Simulation summary

Crystal	Space group	Case	Theory	Poisson's ratio (Hill average)	Longitudinal speed of sound in a polycrystal [km/s]	Transverse speed of sound in a polycrystal [km/s]	Elastic Debye temperature [K]
rock-salt SrS	Fm-3m	at 4 GPa	PBEsol	0.265	5.543	3.135	355.0
half-Heusler ScNiSb	F-43m	-	PBEsol	0.239	5.571	3.263	408.4